With GGA-PBEsol, we obtain for orthorhombic Ba2MgCdAu4Zn2 (C222, #21) a formation energy from the elements of -0.50 eV per atom.
Calculations on α-VIr (Cmmm, #65) with PET-OMAD-S (machine-learned potential) yield a formation energy from the elements of -0.52 eV per atom.
With rev-vdW-DF2, we obtain for tetragonal KAlS2 (I-42d, #122) a formation energy from the elements of -1.44 eV per atom.
Calculations on rhombohedral Co2AgSn4 (R-3m, #166) with GGA-PBEsol yield a formation energy from the elements of -0.09 eV per atom.
With MACE-MPA-0 (machine-learned potential), we obtain for monoclinic Ge3O4 (P2_1/c, #14) (remark: doubtful: it includes the strain energy of another functional's geometry) a formation energy from the elements of -1.53 eV per atom.
With GGA-PBEsol, we obtain for hexagonal ScZrSnN (P-6m2, #187) a formation energy from the elements of -1.37 eV per atom.
With r2SCAN meta-GGA, we obtain for cubic VCo3Te4 (P-43m, #215) a formation energy from the elements of 0.01 eV per atom.
Calculations on orthorhombic Fr2ZnTe2 (Ibam, #72) with r2SCAN meta-GGA yield a formation energy from the elements of -1.03 eV per atom.